Simulation summary

compound, case, theory, remark, binding energy offset of the hafnium 4f7/2 photoemission peak from the substrate's own peak [eV], initial-state term of ΔEB(Hf 4f7/2) relative to the substrate line [eV], final-state component of the Hf 4f7/2 CLS (referenced to the substrate line) [eV]
bare (001) surface of monoclinic HfO2, "surface Hf atom (bonded to 4 O, and to C of the adsorbate; 0.9 Å below the adsorbate-free surface's top heavy atom) beside intact adsorbed SiMe3(NHSiMe3), coverage 0.95 per nm²", r²SCAN ΔSCF on r²SCAN+rVV10 geometries, "its lab check passed, but had no case like this; the surface is metastable, as it has a lower form; at best metastable, as a reacted form is lower; a bond of the surface opens; less sure for a transition metal in a compound", 0.24, 0.09, 0.15